First-principles data

When trigonal AgLiGeF₆ [P-31c, No. 163] is calculated with DFT-r2SCAN, the distance to the next valence band is 0.00 eV.
We ran DFT-r2SCAN on hexagonal Zr₅Si₃Sb [P6₃/mcm, No. 193] and found that its field gradient Vzz (Si) is 1.87 ×10²¹ V/m², its field gradient's asymmetry (Si) is 0.43, its field gradient Vzz (Sb) is 27.4 ×10²¹ V/m², its field gradient's asymmetry (Sb) is 0.00, its quadrupole coupling size (Sb) is 360 MHz and its highest NQR line (Sb) is 108 MHz.
When orthorhombic Lu₃Ge₄ [Cmcm, No. 63] is calculated with DFT-r2SCAN, the elastic constant (C44) is 55.6 GPa, the elastic constant (C55) is 73.3 GPa and the elastic constant (C66) is 61.3 GPa.
When orthorhombic AuLaTe₂ [Pbcm, No. 57] is calculated with r2SCAN+rVV10, the band centre from the valence band top (filled shells, Te 5s) is -10.90 eV, the electrons per atom (filled shells, Te 5p) is 4.4 and the band centre from the valence band top (filled shells, Te 5p) is -2.36 eV.
We ran r2SCAN+rVV10 on monoclinic CdTlKCl₄ [P2₁/m, No. 11] and found that its mean Bader basin volume (K) is 21.3 Å³, its mean Bader basin volume (Tl) is 31.4 Å³, its mean Bader basin volume (Cd) is 19.0 Å³ and its mean Bader basin volume (Cl) is 34.2 Å³.
When tetragonal RuNaBr₆ [P4₂/m, No. 84] is calculated with r2SCAN+rVV10 shifted to the HSE06 gap, the computed onset above band gap is 0.06 eV, the onset of direct absorption at 10 per μm is 1.24 eV, the direct absorption at 589 nm is 35 per μm and the efficiency of an ideal solar cell 0.5 μm thick by direct absorption is 31.3 %.
When orthorhombic Zn₅Ag₆Mg [Cmmm, No. 65] is calculated with DFT-r2SCAN, the unscreened plasma energy of free electrons is 8.34 eV, the least unscreened plasma energy over polarisations is 8.11 eV, the plasmonic quality −ε1/ε2 at 633 nm is 3.0, the sunlight absorbed by an opaque piece is 18 %, the daylight through a 10 nm film is 43 % and the width of hyperbolic range is 0.00 eV.
When orthorhombic Al₂HfSc [Cmmm, No. 65] is calculated with DFT-r2SCAN, the mean Bader charge (Sc) is 1.23 e, the mean Bader charge (Hf) is 0.61 e and the mean Bader charge (Al) is -0.92 e.
We ran DFT-r2SCAN on orthorhombic Al₇Fe₅Sc [Imm2, No. 44] and found that its shear modulus is 87.5 GPa, its Young's modulus is 214 GPa, its Poisson ratio is 0.22, its density is 4.66 g/cm³, its hydrostatic bulk modulus is 128 GPa and its universal anisotropy index is 0.43.
We ran DFT-r2SCAN on orthorhombic SnGa₂Pt₂RhY₃ [Amm2, No. 38] and found that its unscreened plasma energy of free electrons is 3.77 eV, its least unscreened plasma energy over polarisations is 3.01 eV, its lowest plasmon is 14.67 eV, its sunlight absorbed by an opaque piece is 48 %, its daylight through a 10 nm film is 25 % and its width of hyperbolic range is 0.00 eV.
When tetragonal Al₂InCa₅ [I4/mcm, No. 140] is calculated with DFT-r2SCAN (remark: metallic, and in good metals electrons carry most of the heat), the bulk over shear modulus is 1.63, the longitudinal sound speed is 4.77 km/s, the transverse sound speed is 2.77 km/s, the mean sound speed is 3.08 km/s, the Debye temperature is 289 K and the minimum lattice thermal conductivity is 0.57 W/(m K).
When monoclinic Cu₅Na₈O₁₀ [Cm, No. 8] is calculated with DFT-r2SCAN, the density is 3.67 g/cm³.
We ran DFT-r2SCAN on 99Ru Mössbauer spectroscopy of orthorhombic RuTa₃ [Cmcm, No. 63] and found that its isomer shift against Ru metal (Ru) is 0.02 mm/s, its quadrupole coupling (Ru) is -0.35 mm/s, its field gradient Vzz (Ru) is -4.51 ×10²¹ V/m² and its field gradient's asymmetry (Ru) is 0.08.
When tetragonal Ga₄Pt₃Y [P4/mmm, No. 123] is calculated with DFT-r2SCAN, the volume is 18.2 Å³/atom.
When triclinic ReLuSr₂O₆ [P-1, No. 2] is calculated with DFT-r2SCAN, the volume is 13.5 Å³/atom.
We ran DFT-r2SCAN on orthorhombic Li₅SbSe₄ [Immm, No. 71] and found that its electron density of states mass is 0.83 m_e, its effective density of conduction states at 300 K is 1.9e+19 per cm³, its distance to the next conduction band is 0.77 eV, its hole mass is 0.42 m_e, its hole density of states mass is 2.2 m_e and its effective density of valence states at 300 K is 8e+19 per cm³.